First-principles data

Task: estimate the r2SCAN result for a (10-10)-oriented Ho3N2Se surface in P63/mmc.
Answer: surface formation energy 1.16 J/m^2

Task: estimate the HSE06 result for Na2CdSnS4 in I-4.
Answer: calculated minimum direct band gap 3.07 eV, ρ 3.11 g/cm³ and E_compound − E_competing phases 0 meV per atom

Q: What does HSE06 give for Cs3Bi7Se12 in Cm?
A: The calculated Eg is 1.14 eV.

Task: estimate the r2SCAN result for YZr2N3 in P-3m1 (spin-orbit: if heavy).
Answer: α²F-weighted log-average phonon energy from r2SCAN, including any correction for SOC 32.4 meV, London magnetic penetration depth of the defect-free crystal (r2SCAN plus any SOC correction) 41 nm, coherence length ξ of the defect-free superconductor from r2SCAN, with any correction for spin-orbit interaction 116 nm, relative spread of the superconducting gap over the Fermi surface (r2SCAN, with any SOC correction) 46 %, product λ⟨ω²⟩ of EPC constant and mean square phonon frequency in r2SCAN, with any SOC correction 1007 meV² and clean-limit depairing current density 53 MA/cm²